Task: estimate the result of a mean-field microkinetic model on RPBE//rev-vdW-DF2 (worse than guessing on published processes) for thermal ALD of nickel on Ni(111) from Ni(1-dimethylamino-2-propoxide)2 with HCHO as co-reactant (doses: 10 Pa for 2 s then 100 Pa for 10 s, with 5 s purges, dmap: 1-dimethylamino-2-propoxide) (remark: this model missed its lab check; the model has no sink for the precursor's carbon, so any that stays limits growth; no growth of Ni; that may be false, as this functional puts deposition too far uphill).
Answer: net per-cycle Ni growth at 200 °C 0.00 atoms/nm², net per-cycle Ni growth at 300 °C 0.00 atoms/nm² and net per-cycle Ni growth at 400 °C 0.00 atoms/nm²

Task: estimate the result of a mean-field microkinetic model on optB88-vdW//rev-vdW-DF2 (worse than guessing on published processes) for thermal ALD of NiSi on Ni/Si-terminated NiSi(010) (axes b < a < c) from NiCp(NO), then SiH4, then H2 (doses: 10 Pa for 2 s then 100 Pa for 10 s then 100 Pa for 10 s, with 5 s purges) (remark: this model missed its lab check; growth from the precursor alone may be false; the model has no sink for the precursor's carbon, so any that stays limits growth; saturation is unsure, as dense layers rebuild the surface; no growth of NiSi, with solid Si3N4 favoured; that may be false, as this functional puts deposition too far uphill; not yet steady).
Answer: net per-cycle Ni growth at 200 °C 0.023 atoms/nm² and net per-cycle Si growth at 200 °C 0.047 atoms/nm²